Simulation summary

C in Fd-3m, interstitial C next to interstitial H, net spin 0 μB at charge +1 and 1 μB at charge 0 by DD-r2SCAN -> mass-weighted displacement ΔQ between the charge states (+1/0) 0.34 amu^½ Å, largest displacement of an atom between the charge states (+1/0) 0.03 Å
SiH3Cl on silicon-terminated tetragonal WSi2(112) with a pre-existing CH3 coverage of 4.8 per nm², periodic surface cell of 1.24 square nanometres by r2SCAN+rVV10//rev-vdW-DF2 (remark: the same calculation in rev-vdW-DF2 missed its lab check on clean surfaces) -> adsorption energy (negative if bound) -0.25 eV, change in adsorption energy from the clean surface (positive if weaker) 0.10 eV